Formula, Case, Functional, Remark, Marcus capture barrier (hole capture at charge -3) [eV]
baddeleyite-type HfO2, "Hf-site Na, total magnetic moment 1 μB for q = -2 and 0 μB for q = -3", DD-r2SCAN, "one charge is never the lowest (negative U); the carrier changes its orbital on the way; the host also self-traps holes; such barriers missed their lab check, and real ones can be far lower", 0.02